Calculated properties

Q: What does the study of a defect (r²SCAN+rVV10, against HSE06's band edges) give for Ca_Bi in Bi4As2Se3 [P-3m1]?
A: The mid-gap defect formation energy in the most favourable chemical-potential limit is 0.94 eV and the defect formation energy at mid-gap on the lowest-energy site under the most favorable growth conditions is 0.94 eV.

Q: What does the study of a defect (r²SCAN+rVV10, against HSE06's band edges) give for H_i in TbAs3Te6 [P2_1/m]?
A: The mid-gap defect formation energy in the most favourable chemical-potential limit is 1.24 eV and the H⁺ interstitial formation energy at the valence band edge is 1.23 eV.

Q: What does the study of a defect (r²SCAN, against HSE06's band edges) give for V_O in CaZrGe2O7 [C2]?
A: The mid-gap defect formation energy in the most favourable chemical-potential limit is 1.27 eV.

Q: What does the study of a defect (r²SCAN, against HSE06's band edges) give for N_i in YBiO3 [R3c]?
A: The mid-gap defect formation energy in the most favourable chemical-potential limit is 4.15 eV and the energy to form the interstitial from its elemental reservoir at a mid-gap Fermi level is 3.12 eV.

Q: What does the study of a defect (r²SCAN, against HSE06's band edges, with one trapped carrier's self-interaction removed) give for As_Ge in Ca2Ge7O16 [P-4b2]?
A: The mid-gap defect formation energy in the most favourable chemical-potential limit is 0.02 eV.

Task: estimate the the study of a defect (r²SCAN, against HSE06's band edges) result for F_O in palmierite-type Ba3(PO4)2.
Answer: mid-gap defect formation energy in the most favourable chemical-potential limit 1.26 eV

Q: What does the study of a defect (r²SCAN+rVV10, against HSE06's band edges) give for Co on Te's site in BaTeS3 [Pnma]?
A: The mid-gap defect formation energy in the most favourable chemical-potential limit is 1.76 eV and the defect formation energy at mid-gap on the lowest-energy site under the most favorable growth conditions is 1.76 eV.

Task: estimate the the study of a defect (r²SCAN+rVV10, against HSE06's band edges) result for Cl_i in Ag2HgSnS4 [Pmn2_1].
Answer: mid-gap defect formation energy in the most favourable chemical-potential limit 1.55 eV and energy to form the interstitial from its elemental reservoir at a mid-gap Fermi level 0.23 eV

Q: What does the study of a defect (r²SCAN, against HSE06's band edges) give for Ni on Al's site in Al4C2SeS [I-4]?
A: The mid-gap defect formation energy in the most favourable chemical-potential limit is 3.69 eV and the defect formation energy at mid-gap on the lowest-energy site under the most favorable growth conditions is 3.69 eV.

Q: What does the study of a defect (r²SCAN, against HSE06's band edges) give for Zn_i in X2-Y2SiO5?
A: The mid-gap defect formation energy in the most favourable chemical-potential limit is 1.79 eV and the energy to form the interstitial from its elemental reservoir at a mid-gap Fermi level is 1.79 eV.

Q: What does the study of a defect (r²SCAN+rVV10, against HSE06's band edges) give for Cd_In in In7Te10 [R32]?
A: The mid-gap defect formation energy in the most favourable chemical-potential limit is 0.41 eV.

Q: What does the study of a defect (r²SCAN, against HSE06's band edges, with one trapped carrier's self-interaction removed) give for Ga_Si in cubic perovskite SrSiO3?
A: The mid-gap defect formation energy in the most favourable chemical-potential limit is -1.22 eV.

Q: What does the study of a defect (r²SCAN+rVV10, against HSE06's band edges) give for Ni_i in InGeSe3 [P-31m]?
A: The mid-gap defect formation energy in the most favourable chemical-potential limit is 0.60 eV and the energy to form the interstitial from its elemental reservoir at a mid-gap Fermi level is 0.26 eV.

Q: What does the study of a defect (r²SCAN, against HSE06's band edges) give for Be_i in LuBiO4 [P4/nbm]?
A: The mid-gap defect formation energy in the most favourable chemical-potential limit is -0.59 eV and the energy to form the interstitial from its elemental reservoir at a mid-gap Fermi level is -6.36 eV.

Q: What does the study of a defect (r²SCAN, against HSE06's band edges) give for F_i in Ag2HgSiTe4 [I-42m]?
A: The mid-gap defect formation energy in the most favourable chemical-potential limit is 1.33 eV and the energy to form the interstitial from its elemental reservoir at a mid-gap Fermi level is -2.81 eV.

Task: estimate the the study of a defect (r²SCAN+rVV10, against HSE06's band edges) result for interstitial Ag in Ba2Cu2S3 [C2/m].
Answer: mid-gap defect formation energy in the most favourable chemical-potential limit 0.95 eV and energy to form the interstitial from its elemental reservoir at a mid-gap Fermi level 0.95 eV